DFT results

| formula | space group | system | functional | computed electronic band gap [eV] |
|---|---|---|---|---|
| HfFeIrAl | #216 | - | HSE06 | 1.5 |
| ZrNbAl | #129 | - | SG4 | 0.0 |
| GaBiAl₂O₆ | #146 | 1:1 superlattice | LDA | 2.5 |
| LaYFe₂C₄ | #1 | 2:2 superlattice | HSE06 | 0.0 |